Simulation summary

MACE-MPA-0 (machine-learned potential) run on CuCoNiS4 [Imma], neutral S vacancy (next to 2 Co, 1 Cu and 1 Ni), 28-atom cell, from the pure elements finished: energy of formation = 1.48 eV
HSE run on cotunnite HfO2 [Pnma], (010) surface, 6.6 Å film finished: surface energy = 0.70 J/m^2
rVV10 run on TiHf3S4Se4 [P-3m1, #164], Br atom occupying a S lattice site (site 2 of 2), 1-in-12 replacement finished: average DOS within approximately ±0.4 eV of the Fermi level = 0.284 states/eV per atom
r2SCAN+SOC run on NbW3Mo8 [Cmmm], (010) surface, 4.7 Å film finished: average DOS within approximately ±0.2 eV of the Fermi level = 1.490 states/eV per atom
HSE run on WB2 [R-3m, #166], Ti atom occupying a W lattice site, 7.14% Ti doping finished: average DOS within approximately ±0.4 eV of the Fermi level = 0.236 states/eV per atom
r²SCAN run on IrSbTe [P213, #198], (0 0 1) facet, film thickness 6.4 Å finished: EA = 4.46 eV
HSE run on CuMnSnSe4 [Imma], neutral Cu vacancy, 28-atom cell finished: average DOS within approximately ±0.4 eV of the Fermi level = 0.193 states/eV per atom, electron spin polarization in an energy window around E_F = 62.15 %, M_tot per cell = 14.49 μ_B, highest spin moment of any atom = 3.987 μ_B
r²SCAN run on AgAu6Zr [C2/m, #12], neutral Au monovacancy (next to 2 Ag, 8 Au and 2 Zr), 32-atom supercell finished: average DOS within approximately ±0.4 eV of the Fermi level = 0.392 states/eV per atom
DD-RSH-CAM run on MgC2 [P42/mnm, #136], Pd atom occupying a Mg lattice site, 1-in-16 replacement (remark: doubtful: the cell's symmetry or starting geometry may have kept it from a lower structure) finished: calculated max. energy gap near E_F = 4.386 eV, calculated HOMO-LUMO energy gap ΔE_HL = 4.386 eV
LDA run on AgNiMg2 [P4/mmm, #123], (1 1 0) facet, film thickness 10.8 Å finished: work function φ = 4.14 eV
r²SCAN run on MoNb2HfC4 [C2/m, #12], (0 1 0) facet, film thickness 4.7 Å finished: average DOS within approximately ±0.2 eV of the Fermi level = 0.548 states/eV per atom
r²SCAN run on UFeSi [Pnma], (010) surface, 7.7 Å film finished: average DOS within approximately ±0.2 eV of the Fermi level = 1.292 states/eV per atom
LDA run on willemite-II Si3N4 [I-43d], neutral Si vacancy, 28-atom cell, N-rich finished: energy of formation = 7.60 eV
r²SCAN run on Mo4W3Ta4 [C2/m, #12], (1 0 0) facet, film thickness 14.3 Å finished: average DOS within approximately ±0.2 eV of the Fermi level = 0.746 states/eV per atom
r²SCAN run on CuNi6Pt [P4/mmm, #123] finished: length of lattice vector a = 3.588 Å, unit-cell parameter c = 7.030 Å, theoretical density = 11.21 g cm⁻³, mean nearest-neighbor separation = 2.489 Å, Pt–neighbour distance averaged over the 12 closest atoms = 2.545 Å
r2SCAN+D3(BJ)-ATM run on ScIBr [P21/m, #11] finished: volume = 30.2 A^3/atom